Calculated properties

- Hf2Rh2Zn (Immm), on the lattice of Hf2Co2Zn: DFT (r2SCAN) calculated bandgap energy 0.00 eV
- Co3FeNi3 (P63/m): hybrid DFT (HSE06) near-Fermi-level density of states (DOS, window half-width ≈ 0.4 eV) 0.400 states/eV per atom, spin polarization near EF -46.31 %, maximum local spin moment 3.236 μB
- Ru7Sn3 (C2/m): PET-OMAD-S (machine-learned potential) lowest zone-center optical phonon frequency (negative if imaginary) -90.53 cm⁻¹
- Zr3NiO (Cmcm): EV93 near-Fermi-level density of states (DOS, window half-width ≈ 0.2 eV) 0.707 states/eV per atom
- Ag2Al3 (P-3m1): WC near-Fermi-level density of states (DOS, window half-width ≈ 0.2 eV) 0.327 states/eV per atom
- magnesium cyanamide (R-3m): hybrid DFT (HSE06) electron effective mass m* 0.86 mₑ
- ordered Si0.75Ge0.25C (Cm), Cm configuration, 33% heteroatomic pairs: PET-MAD-S 1.6 (machine-learned potential) formation energy -0.16 eV atom⁻¹
- Au2GaZn (P63/mmc), under 7.5 GPa: DFT (r2SCAN) V/N 16.5 Å3/atom
- GeNi4Si3Zr3 (Imm2), biaxial ε∥ = -3%, (001) plane: MACE-MPA-0 (machine-learned potential) V/N 14.1 Å3/atom
- Ni7Ta (Fm-3m), under uniaxial strain of +3% in the [110] direction: DFT (r2SCAN) (remark: doubtful) strain energy Es 6.627 meV per atom, uniaxial stress (+ tensile, − compressive) 6.109 GPa
- cubic calcium metasilicate perovskite (Pm-3m), under 3 GPa: DFT-PBEsol harmonic average of the effective mass of holes over crystal directions 0.852 mₑ
- AlCo4Hf3 (R-3m): hybrid DFT (HSE06) formation energy -0.57 eV atom⁻¹